First-principles data

tetragonal ThNI (space group No. 129); G0W0 with the Bethe-Salpeter equation (from r2SCAN); lowest direct excitonic transition energy from G₀W₀ and the Bethe–Salpeter equation 4.14 eV; theoretical exciton binding energy E_b accounted for in the optical band gap 0.20 eV
tetragonal Be₂AlPN₄ (space group No. 121); G0W0 with the Bethe-Salpeter equation (from r2SCAN); lowest direct excitonic transition energy from G₀W₀ and the Bethe–Salpeter equation 5.54 eV; theoretical exciton binding energy E_b accounted for in the optical band gap 0.26 eV
tetragonal CaBe(CO₃)₂ (space group No. 113); G0W0 with the Bethe-Salpeter equation (from r2SCAN); lowest direct excitonic transition energy from G₀W₀ and the Bethe–Salpeter equation 6.33 eV; theoretical exciton binding energy E_b accounted for in the optical band gap 2.75 eV
orthorhombic LiScGeS₄ (space group No. 63); G0W0 with the Wannier-Mott model (from r2SCAN) (remark: with the binding by the Wannier-Mott model); lowest direct excitonic transition energy from G₀W₀ and the Bethe–Salpeter equation 1.48 eV